Calculated properties

When Al2O3: α-Al2O3 with 1 Hf added, and 1 Al and 2 O removed, in charge state +1, structure 2afea4 is calculated with our DFT code (PBEsol), the energy from the start is -0.33 eV.

When lone Zr in HfO2, 2 nm on 1.6 nm of SiO2 with a dipole of +0.3 V is calculated with HSE06 trap levels in a Markov noise model with charge-sheet steps, the log10 of the telegraph noise in µV is 1.90.

We ran VASP (PBEsol) on a 4H-SiC crystal grown in hydrogen (10^−1 bar, 1200 °C, anion share 1) with Al incorporated at 10^17.5 cm⁻³ (remark: hydrogen from H2 or its compound with the anion, whichever gives it the lower chemical potential) and found that its log10 of the holes per cm³ is 17.09 and its supersaturation is -0.976 eV.

When InAs–47% GaAs solid solution with 10^19.15 cm⁻³ Zn doping, grown at 900 °C (anion share 0.7) is calculated with VASP (PBEsol with hybrid band edges), the log10 of the holes per cm³ is 19.15, the acceptor level is 0.0190 eV, the log10 of the compensating charge per cm³ is 17.19 and the supersaturation is -0.494 eV.